Calculated properties

Crystal	Symmetry	Functional	Remark	Mixing energy relative to BaTiO3 and SrTiO3 in the Pm-3m structure [meV atom⁻¹]
Ba2SrTi3O9	P-3m1	SevenNet-0 (machine-learned potential)	doubtful: the cell and its end members may not have kept one structure	4.863